{"compound": "Mg2AuZn", "space_group": "#11", "method": "r2SCAN meta-GGA", "mean atoms-in-molecules (AIM) basin volume for Mg [Å^3]": 6.7, "mean atoms-in-molecules (AIM) basin volume for Au [Å^3]": 34.7, "mean atoms-in-molecules (AIM) basin volume for Zn [Å^3]": 23.9}